Compound & Space group & Case & Theory & Remark & Result \\
\hline
NbSi2 & P6222, No. 180 & vanadium dopant on a Nb site & DFT-r2SCAN & - & partial charge on vanadium from Bader analysis 0.93 e; magnetic moment on the V atom 0 μB; relaxation volume -5.4 Å^3; d_min(V-Si) 2.55 Å; d_min(V-Nb) 3.25 Å \\
an extra V atom in amorphous W64B20N16 & - & relaxed from the largest voids, mean over sites & DFT-r2SCAN & a learned potential made the glass & Bader effective charge of V at the easiest hop's saddle, positive for electron loss 1.08 e; volume of the Bader basin of V at the easiest hop's saddle 9.6 Å^3; magnetic moment of V at the saddle point of the lowest-barrier hop 0 μB; distance from V to its nearest atom at the easiest hop's saddle 1.99 Å \\